r2SCAN+rVV10 run on YC (space group C2/m) finished: mean atoms-in-molecules (AIM) basin volume for Y = 21.3 Å³, mean atoms-in-molecules (AIM) basin volume for C = 13.9 Å³
r²SCAN run on HfNbCu (space group P4/nmm) finished: mean atoms-in-molecules (AIM) basin volume for Hf = 16.0 Å³, mean atoms-in-molecules (AIM) basin volume for Nb = 19.2 Å³, mean atoms-in-molecules (AIM) basin volume for Cu = 16.2 Å³
r²SCAN run on YMg4S5 (space group I4/mmm) finished: mean atoms-in-molecules (AIM) basin volume for Y = 14.4 Å³, mean atoms-in-molecules (AIM) basin volume for Mg = 5.8 Å³, mean atoms-in-molecules (AIM) basin volume for S = 29.7 Å³
r²SCAN run on La2Ni3PdSn4 (space group P-4m2) finished: mean atoms-in-molecules (AIM) basin volume for La = 22.6 Å³, mean atoms-in-molecules (AIM) basin volume for Ni = 17.0 Å³, mean atoms-in-molecules (AIM) basin volume for Pd = 21.1 Å³, mean atoms-in-molecules (AIM) basin volume for Sn = 22.9 Å³
r2SCAN+rVV10 run on C10H8BrNO3 (space group P21) finished: mean atoms-in-molecules (AIM) basin volume for C = 9.7 Å³, mean atoms-in-molecules (AIM) basin volume for H = 5.9 Å³, mean atoms-in-molecules (AIM) basin volume for O = 15.8 Å³, mean atoms-in-molecules (AIM) basin volume for N = 9.2 Å³, mean atoms-in-molecules (AIM) basin volume for Br = 34.0 Å³
r²SCAN run on Sr2Ni2Ge (space group C2/c) finished: mean atoms-in-molecules (AIM) basin volume for Sr = 20.0 Å³, mean atoms-in-molecules (AIM) basin volume for Ni = 21.8 Å³, mean atoms-in-molecules (AIM) basin volume for Ge = 26.1 Å³
r²SCAN run on Lu₂Pd₂In (space group P4/mbm) finished: mean atoms-in-molecules (AIM) basin volume for Lu = 14.9 Å³, mean atoms-in-molecules (AIM) basin volume for Pd = 23.9 Å³, mean atoms-in-molecules (AIM) basin volume for In = 26.2 Å³
r²SCAN run on LaHfTaIr₂ (space group I4̄m2) finished: mean atoms-in-molecules (AIM) basin volume for La = 22.2 Å³, mean atoms-in-molecules (AIM) basin volume for Hf = 14.3 Å³, mean atoms-in-molecules (AIM) basin volume for Ta = 16.5 Å³, mean atoms-in-molecules (AIM) basin volume for Ir = 27.8 Å³
r²SCAN run on Ta₁₁Ga₄ (space group P2/m) finished: mean atoms-in-molecules (AIM) basin volume for Ta = 17.3 Å³, mean atoms-in-molecules (AIM) basin volume for Ga = 16.7 Å³
r²SCAN run on Hf2NiPdCu2In2 (space group P-4m2) finished: mean atoms-in-molecules (AIM) basin volume for Hf = 14.0 Å³, mean atoms-in-molecules (AIM) basin volume for Ni = 16.0 Å³, mean atoms-in-molecules (AIM) basin volume for Pd = 19.8 Å³, mean atoms-in-molecules (AIM) basin volume for Cu = 15.0 Å³, mean atoms-in-molecules (AIM) basin volume for In = 17.8 Å³
r2SCAN+rVV10 run on NaLi2IBr2 (space group Cmc21) finished: mean atoms-in-molecules (AIM) basin volume for Na = 10.7 Å³, mean atoms-in-molecules (AIM) basin volume for Li = 3.9 Å³, mean atoms-in-molecules (AIM) basin volume for I = 61.5 Å³, mean atoms-in-molecules (AIM) basin volume for Br = 46.1 Å³
r²SCAN run on La2Ni2Sn (space group C2/c) finished: mean atoms-in-molecules (AIM) basin volume for La = 22.8 Å³, mean atoms-in-molecules (AIM) basin volume for Ni = 18.7 Å³, mean atoms-in-molecules (AIM) basin volume for Sn = 28.2 Å³
r²SCAN run on Y₂Pt₃AgSi₄ (space group P4̄m2) finished: mean atoms-in-molecules (AIM) basin volume for Y = 15.1 Å³, mean atoms-in-molecules (AIM) basin volume for Pt = 25.0 Å³, mean atoms-in-molecules (AIM) basin volume for Ag = 18.1 Å³, mean atoms-in-molecules (AIM) basin volume for Si = 12.8 Å³
r2SCAN+rVV10 run on C₁₂H₉NO₄S₂ (space group P1̄) finished: mean atoms-in-molecules (AIM) basin volume for C = 10.9 Å³, mean atoms-in-molecules (AIM) basin volume for H = 5.8 Å³, mean atoms-in-molecules (AIM) basin volume for O = 18.0 Å³, mean atoms-in-molecules (AIM) basin volume for N = 14.1 Å³, mean atoms-in-molecules (AIM) basin volume for S = 6.2 Å³
r²SCAN run on SrMg₂(AsO₄)₂ (space group P1̄) finished: mean atoms-in-molecules (AIM) basin volume for Sr = 17.4 Å³, mean atoms-in-molecules (AIM) basin volume for Mg = 4.8 Å³, mean atoms-in-molecules (AIM) basin volume for As = 7.6 Å³, mean atoms-in-molecules (AIM) basin volume for O = 15.6 Å³
r2SCAN+rVV10 run on CeYbCuTe₃ (space group Cmcm) finished: mean atoms-in-molecules (AIM) basin volume for Ce = 22.0 Å³, mean atoms-in-molecules (AIM) basin volume for Yb = 18.7 Å³, mean atoms-in-molecules (AIM) basin volume for Cu = 16.3 Å³, mean atoms-in-molecules (AIM) basin volume for Te = 39.4 Å³
r²SCAN run on Zr₅Si₃B (space group P6₃/mcm) finished: mean atoms-in-molecules (AIM) basin volume for Zr = 14.6 Å³, mean atoms-in-molecules (AIM) basin volume for Si = 23.6 Å³, mean atoms-in-molecules (AIM) basin volume for B = 14.3 Å³
r²SCAN run on Ba₃Pb(BO₃)₃ (space group R3̄) finished: mean atoms-in-molecules (AIM) basin volume for Ba = 23.9 Å³, mean atoms-in-molecules (AIM) basin volume for Pb = 18.0 Å³, mean atoms-in-molecules (AIM) basin volume for B = 1.6 Å³, mean atoms-in-molecules (AIM) basin volume for O = 15.7 Å³
r²SCAN run on ZrVAs (space group Pnma) finished: mean atoms-in-molecules (AIM) basin volume for Zr = 15.1 Å³, mean atoms-in-molecules (AIM) basin volume for V = 13.2 Å³, mean atoms-in-molecules (AIM) basin volume for As = 21.8 Å³
r2SCAN+rVV10 run on C₂H₆BiN₉OS (space group P1̄) finished: mean atoms-in-molecules (AIM) basin volume for Bi = 17.9 Å³, mean atoms-in-molecules (AIM) basin volume for C = 10.4 Å³, mean atoms-in-molecules (AIM) basin volume for O = 14.7 Å³, mean atoms-in-molecules (AIM) basin volume for N = 13.6 Å³, mean atoms-in-molecules (AIM) basin volume for H = 5.7 Å³, mean atoms-in-molecules (AIM) basin volume for S = 15.8 Å³
r²SCAN run on Ba₆IrAg₂Au (space group P2₁/c) finished: mean atoms-in-molecules (AIM) basin volume for Ba = 36.6 Å³, mean atoms-in-molecules (AIM) basin volume for Ir = 42.6 Å³, mean atoms-in-molecules (AIM) basin volume for Ag = 52.3 Å³, mean atoms-in-molecules (AIM) basin volume for Au = 45.8 Å³
r²SCAN run on Mg₂IrAu (space group I4/mmm) finished: mean atoms-in-molecules (AIM) basin volume for Mg = 5.2 Å³, mean atoms-in-molecules (AIM) basin volume for Ir = 27.5 Å³, mean atoms-in-molecules (AIM) basin volume for Au = 25.4 Å³
r²SCAN run on YTa₂Pd₉ (space group P4/mmm) finished: mean atoms-in-molecules (AIM) basin volume for Y = 13.0 Å³, mean atoms-in-molecules (AIM) basin volume for Ta = 13.3 Å³, mean atoms-in-molecules (AIM) basin volume for Pd = 16.7 Å³
r2SCAN+rVV10 run on Ca2PtBi (space group P4/mmm) finished: mean atoms-in-molecules (AIM) basin volume for Ca = 13.9 Å³, mean atoms-in-molecules (AIM) basin volume for Pt = 32.0 Å³, mean atoms-in-molecules (AIM) basin volume for Bi = 40.1 Å³
r2SCAN+rVV10 run on AgIBr₄ (space group C2/c) finished: mean atoms-in-molecules (AIM) basin volume for Ag = 21.0 Å³, mean atoms-in-molecules (AIM) basin volume for I = 31.4 Å³, mean atoms-in-molecules (AIM) basin volume for Br = 35.0 Å³
r²SCAN run on AgIn₂ (space group Fm3̄m) finished: mean atoms-in-molecules (AIM) basin volume for Ag = 22.6 Å³, mean atoms-in-molecules (AIM) basin volume for In = 24.9 Å³
r2SCAN+rVV10 run on CdI2-type PdTe₂ finished: mean atoms-in-molecules (AIM) basin volume for Pd = 18.3 Å³, mean atoms-in-molecules (AIM) basin volume for Te = 27.6 Å³
r²SCAN run on LiNiGa (space group P6₃/mmc) finished: mean atoms-in-molecules (AIM) basin volume for Li = 3.2 Å³, mean atoms-in-molecules (AIM) basin volume for Ni = 16.8 Å³, mean atoms-in-molecules (AIM) basin volume for Ga = 17.5 Å³
r2SCAN+rVV10 run on Sr₈As₅Te (space group I4̄) finished: mean atoms-in-molecules (AIM) basin volume for Sr = 20.5 Å³, mean atoms-in-molecules (AIM) basin volume for As = 43.4 Å³, mean atoms-in-molecules (AIM) basin volume for Te = 47.1 Å³
r²SCAN run on Bi2ClF5 (space group Immm) finished: mean atoms-in-molecules (AIM) basin volume for Bi = 16.3 Å³, mean atoms-in-molecules (AIM) basin volume for Cl = 28.5 Å³, mean atoms-in-molecules (AIM) basin volume for F = 13.3 Å³
r²SCAN run on SrLa₈Ir₅ (space group C2/m) finished: mean atoms-in-molecules (AIM) basin volume for Sr = 50.3 Å³, mean atoms-in-molecules (AIM) basin volume for La = 31.4 Å³, mean atoms-in-molecules (AIM) basin volume for Ir = 34.2 Å³
r²SCAN run on Rb₂PbF₆ (space group P3̄m1) finished: mean atoms-in-molecules (AIM) basin volume for Rb = 24.8 Å³, mean atoms-in-molecules (AIM) basin volume for Pb = 12.9 Å³, mean atoms-in-molecules (AIM) basin volume for F = 15.8 Å³